Computed values

Experiment gives TeO2 (P41212) a refractive index of 2.26 (at 633 nm) and a size of the birefringence of 0.16 (paratellurite, single crystal, at 589 nm).
Q: What does HSE06 with independent particles, at long wavelengths give for α-tellurium dioxide (wavelength: 589)?
A: The long-wave refractive index by independent particles on HSE06's bands is 2.14 and the long-wave birefringence by independent particles on HSE06's bands is 0.098.